First-principles data

* non-crystalline Al₂O₃ carrying 7.2 OH per nm² of surface, surface Al atom (bonded to 4 O, and to O of the adsorbate; 1.8 Å below the adsorbate-free surface's top heavy atom) beside intact adsorbed BuPO3H2, coverage 0.45 × 10¹⁴ cm⁻²: r²SCAN ΔSCF on r²SCAN+rVV10 geometries (remark: its lab check passed, but had no case like this; one small patch, and a learned potential made the glass; the surface is metastable, as it has a lower form) Al 2p3/2 BE shift from the substrate signal 0.64 eV, initial-state contribution to the substrate-referenced aluminum 2p3/2 binding-energy shift 0.49 eV, core-hole screening contribution to the Al 2p3/2 BE shift relative to the substrate signal 0.15 eV
* pristine AlN(101̄0), surface Al atom (bonded to 3 N, and to O of the adsorbate; level with the adsorbate-free surface's top heavy atom; Al-N 1.79 to 1.87 Å, Al-adsorbate O 2.02 Å; one of 2 alike) beside reacted dicobalt hexacarbonyl tert-butylacetylene (rearranged), coverage 0.59 × 10¹⁴ cm⁻²: r²SCAN ΔSCF on r²SCAN+rVV10 geometries (remark: its lab check passed, but had no case like this; other products may be lower) Al 2p3/2 BE shift from the substrate signal 0.74 eV, initial-state contribution to the substrate-referenced aluminum 2p3/2 binding-energy shift 0.63 eV, core-hole screening contribution to the Al 2p3/2 BE shift relative to the substrate signal 0.11 eV
* low-cristobalite SiO₂ (101) facet terminated by single silanols at 4.9/nm², Al atom (in C4H10AlO3; bonded to 2 C, and to 2 O of the surface) of the adsorbed product of the step O-AlEt2* + O3 → O-AlEt(CH2CH2-OOOH)* (earlier: AlEt3 monomer binds at O-H and loses Et as C2H6), coverage 0.61 × 10¹⁴ cm⁻²: HSE06 ΔSCF on r²SCAN+rVV10 geometries (remark: not checked against measurements; the product may have lower forms) ΔEB(Al 2p3/2) vs. gas-phase Al(C2H5)3 (Al bonded to 3 C) 0.13 eV
* OH-terminated β-Ga₂O₃(010) with 5.8 terminal and 5.8 bridging hydroxyls per nm², Al atom (in C2H6Al; bonded to 2 C, and to 3 O of the surface) of the adsorbed product of the step O-H* + AlMe3 → O-AlMe2* + CH4, coverage 0.73 × 10¹⁴ cm⁻²: PBEsol ΔSCF on r²SCAN+rVV10 geometries (remark: not checked against measurements; the product may have lower forms) Al 2p3/2 BE shift from Al bound to 3 C in gas-phase TMA -1.81 eV
* bare (111)-oriented copper surface, Al atom (bonded to C and 2 Cl, and to 3 Cu of the surface) of intact adsorbed AlMeCl2, coverage 1.14 × 10¹⁴ cm⁻²: PBEsol ΔSCF on r²SCAN+rVV10 geometries (remark: not checked against measurements) core-level Al 2p3/2 binding-energy shift (relative to Al bonded to C and 2 Cl in gaseous AlMeCl2, after adding the adsorbate-free surface's work function) -3.21 eV
* bare CoSi2(111), ending in a Si-Co-Si trilayer, Al atom (bonded to C and 2 Cl, and to Co of the surface) of intact adsorbed AlMeCl2, coverage 0.91 per nm²: r²SCAN ΔSCF on r²SCAN+rVV10 geometries (remark: not checked against measurements; at best metastable, as a reacted form is lower) core-level Al 2p3/2 binding-energy shift (relative to Al bonded to C and 2 Cl in gaseous AlMeCl2, after adding the adsorbate-free surface's work function) -2.77 eV, initial-state part of the Al 2p3/2 shift (relative to Al bonded to C and 2 Cl in gaseous AlMeCl2, after adding the adsorbate-free surface's work function) -0.03 eV, final-state (screening) part of the Al 2p3/2 shift (relative to Al bonded to C and 2 Cl in gaseous AlMeCl2, after adding the adsorbate-free surface's work function) -2.74 eV
* amorphous Si₃N₄ surface bearing 4.3 F nm⁻² and 4.3 NH nm⁻², Al atom (bonded to 2 C and Cl, and to N of the surface) of intact adsorbed AlMe2Cl, coverage 0.86 × 10¹⁴ cm⁻²: PBEsol ΔSCF on r²SCAN+rVV10 geometries (remark: not checked against measurements; one small patch, and a learned potential made the glass; the surface is metastable, as it has a lower form) Al 2p3/2 binding energy shift relative to Al bonded to 2 C and Cl in gas-phase AlMe2Cl -2.70 eV
* non-crystalline HfO₂ carrying 6.7 OH per nm² of surface, Al atom (bonded to C and 2 Cl, and to 2 O of the surface) of intact adsorbed AlMeCl2, coverage 0.84 × 10¹⁴ cm⁻²: PBEsol ΔSCF on r²SCAN+rVV10 geometries (remark: not checked against measurements; one small patch, and a learned potential made the glass; partly dissociated, with a bond stretched by over 18%) core-level Al 2p3/2 binding-energy shift (relative to Al bonded to C and 2 Cl in gaseous AlMeCl2) -3.04 eV
* Si(100)-(2×1):H,NH₂ with one of each on every dimer and all NH₂ along the same edge of the row, Al atom (bonded to 3 C, and to N of the surface) of intact adsorbed AlEt3, coverage 0.85 × 10¹⁴ cm⁻²: HSE06 ΔSCF on r²SCAN+rVV10 geometries (remark: not checked against measurements) ΔEB(Al 2p3/2) vs. gas-phase Al(C2H5)3 (Al bonded to 3 C) -2.90 eV
* clean diamond(100)-(2×1) surface with symmetric dimers, Al atom (in CH2AlCl; bonded to C and Cl, and to C of the surface) of reacted AlMe2Cl (split into CH2AlCl (on C), CH3 (on C) and H (on C)), coverage 0.99 × 10¹⁴ cm⁻²: PBEsol ΔSCF on r²SCAN+rVV10 geometries (remark: not checked against measurements; other products may be lower) Al 2p3/2 binding energy shift relative to Al bonded to 2 C and Cl in gas-phase AlMe2Cl -0.72 eV
* non-crystalline Ta₂O₅ carrying 4.7 OH per nm² of surface, Al atom (in CH3Al; bonded to C, and to 3 O of the surface) of the adsorbed product of the step O-H* + O-AlMe2* → (O)2AlMe* + CH4 (earlier: AlMe3 monomer binds at O-H and loses Me as CH4), coverage 0.79 × 10¹⁴ cm⁻²: r²SCAN ΔSCF on r²SCAN+rVV10 geometries (remark: not checked against measurements; one small patch, and a learned potential made the glass; the surface is metastable, as it has a lower form; the product may have lower forms) Al 2p3/2 BE shift from Al bound to 3 C in gas-phase TMA -0.84 eV, ΔEIS(Al 2p3/2) relative to Al bonded to 3 C in gaseous AlMe3 0.41 eV, screening contribution to the Al 2p3/2 binding-energy shift relative to gas-phase TMA (Al bonded to 3 C) -1.25 eV